DFT (PBEsol) predicts that GaNiMo4S8 [F-43m] (on the lattice of Cr4NiGaS8) has a density of states N(E) averaged over approximately EF ± 0.4 eV of 0.454 states/eV per atom, an arithmetic mean of the Voigt and Reuss shear moduli of 37.78 GPa, an E_Hill of 105.1 GPa, an elastic constant C11 of 200.3 GPa, an elastic constant C12 of 141.4 GPa and an elastic constant C44 of 44.60 GPa.

rSCAN predicts that Zn2Ni9Fe [P4/mmm] (at 7.5 GPa) has a density of states N(E) averaged over approximately EF ± 0.4 eV of 0.747 states/eV per atom, a spin polarization around the Fermi energy of -48.53 % and a highest spin magnetic moment among all atomic sites of 3.066 Bohr magnetons.

DFT (PBEsol) predicts that AuUCsTe3 [Cmcm] has a density of states N(E) averaged over approximately EF ± 0.4 eV of 1.059 states/eV per atom and a spin polarization around the Fermi energy of 98.96 %.

DFT (r2SCAN) gives PtNi3Pd8 [P1] a density of states N(E) averaged over approximately EF ± 0.4 eV of 0.956 states/eV per atom, a spin polarization around the Fermi energy of -43.93 % and a highest spin magnetic moment among all atomic sites of 1.205 Bohr magnetons.

DFT (r2SCAN) gives 4Hc-TaSe2 (+0.5% biaxial strain in the (0001) plane) a density of states N(E) averaged over approximately EF ± 0.4 eV of 0.641 states/eV per atom.

HISS predicts that Ta2Ni3PdAu2 [I212121] has a density of states N(E) averaged over approximately EF ± 0.4 eV of 0.445 states/eV per atom.

DFT (r2SCAN) predicts that Sn6CuAu3Ni2 [P-31m] (P-31m order with 67% unlike pairs) has a density of states N(E) averaged over approximately EF ± 0.4 eV of 0.378 states/eV per atom.

rev-vdW-DF2 predicts that Ti2Pt3S4Se6 [P3m1] (at 4 GPa) has a density of states N(E) averaged over approximately EF ± 0.4 eV of 0.401 states/eV per atom.

DFT (PBEsol) gives Ir3CoLa2B4C2 [C222] a density of states N(E) averaged over approximately EF ± 0.4 eV of 0.552 states/eV per atom.

DFT (LDA) gives SnPbC2 [P3m1] a density of states N(E) averaged over approximately EF ± 0.4 eV of 0.168 states/eV per atom.

rMS-RPBEl predicts that InBa [P-1] has a density of states N(E) averaged over approximately EF ± 0.4 eV of 0.642 states/eV per atom.

WC gives WNiSe4 [P2/c] (+1.5% uniaxial strain along [100]) a density of states N(E) averaged over approximately EF ± 0.4 eV of 0.658 states/eV per atom.

DFT (r2SCAN) gives Mo3Pt12Al [P4/mmm] (on the lattice of Cr3Pt12Al) a density of states N(E) averaged over approximately EF ± 0.4 eV of 0.711 states/eV per atom, a spin polarization around the Fermi energy of 41.25 % and a highest spin magnetic moment among all atomic sites of 1.759 Bohr magnetons.

rMS-RPBEl gives Ca4PtAg [C2/c] (+2.4% biaxial strain in the (001) plane) a density of states N(E) averaged over approximately EF ± 0.4 eV of 0.627 states/eV per atom.

DFT (LDA) predicts that Nb6Ti2C4AsP3 [Cm] has a density of states N(E) averaged over approximately EF ± 0.4 eV of 0.300 states/eV per atom.

DFT (PBEsol) gives Pd4Mn2SiGe [Amm2] (no spin) a density of states N(E) averaged over approximately EF ± 0.4 eV of 1.151 states/eV per atom and an energy referenced to the solution from a ferromagnetic initial guess of 807.3 meV per Mn atom.

DFT (PBEsol) predicts that CoPdZnO4 [Imma] has a density of states N(E) averaged over approximately EF ± 0.4 eV of 0.397 states/eV per atom.

optB88-vdW gives Ga2CoO6 [Pnnm] (spins ferromagnetic) a density of states N(E) averaged over approximately EF ± 0.4 eV of 0.508 states/eV per atom, a spin polarization around the Fermi energy of -68.46 % and a highest spin magnetic moment among all atomic sites of 1.093 Bohr magnetons.

SOGGA gives NbWCu2Al4 [C2] a density of states N(E) averaged over approximately EF ± 0.4 eV of 0.590 states/eV per atom.

optPBE-vdW predicts that pyrochlore Mo2Y2O7 (+1.6% uniaxial strain along [001]) has a density of states N(E) averaged over approximately EF ± 0.4 eV of 0.294 states/eV per atom, a spin polarization around the Fermi energy of 88.84 % and a highest spin magnetic moment among all atomic sites of 1.705 Bohr magnetons.

WC gives Ni5PtSi6 [Pmm2] a density of states N(E) averaged over approximately EF ± 0.4 eV of 0.281 states/eV per atom.

hybrid DFT (HSE06) gives Co4Ta3Ge2Si2 [Immm] a density of states N(E) averaged over approximately EF ± 0.4 eV of 0.294 states/eV per atom.

rSCAN gives Al3Ga5N4As4 [R3m] a density of states N(E) averaged over approximately EF ± 0.4 eV of 0.056 states/eV per atom.

BEEF-vdW gives NiGe4 [P3121] a density of states N(E) averaged over approximately EF ± 0.4 eV of 0.384 states/eV per atom.

SCAN+rVV10 gives Ru2Bi3ScO9 [C2/m] (at 20 GPa) a density of states N(E) averaged over approximately EF ± 0.4 eV of 0.264 states/eV per atom, a spin polarization around the Fermi energy of -68.22 % and a highest spin magnetic moment among all atomic sites of 0.853 Bohr magnetons.

DFT (r2SCAN) predicts that Pd5VTe [P4/mmm] (-1.5% uniaxial strain along [001]) has a density of states N(E) averaged over approximately EF ± 0.4 eV of 0.716 states/eV per atom and a highest spin magnetic moment among all atomic sites of 1.900 Bohr magnetons.

HISS predicts that Ni2Co2RuSi10 [R3m] (-2.4% biaxial strain in the (0001) plane) has a density of states N(E) averaged over approximately EF ± 0.4 eV of 0.183 states/eV per atom.

HISS predicts that Ru6TiGe6 [P6/mmm] has a density of states N(E) averaged over approximately EF ± 0.4 eV of 0.276 states/eV per atom, a spin polarization around the Fermi energy of -30.88 % and a highest spin magnetic moment among all atomic sites of 0.728 Bohr magnetons.

mTASK predicts that Sc8Ge4N [R-3m] (at 5 GPa) (remark: doubtful: the average over energy may be far from the value at the Fermi level itself, and can even change the other way) has a density of states N(E) averaged over approximately EF ± 0.4 eV of 0.729 states/eV per atom.

WC gives CMn2 [C2/m] (spins up-down-up-down) a density of states N(E) averaged over approximately EF ± 0.4 eV of 1.098 states/eV per atom and a highest spin magnetic moment among all atomic sites of 1.589 Bohr magnetons.

DFT (r2SCAN) predicts that Nb8TaZr3 [R3m] has a density of states N(E) averaged over approximately EF ± 0.4 eV of 1.462 states/eV per atom.

DFT (PBEsol) gives Cu3Ta13 [Amm2] a density of states N(E) averaged over approximately EF ± 0.4 eV of 0.879 states/eV per atom.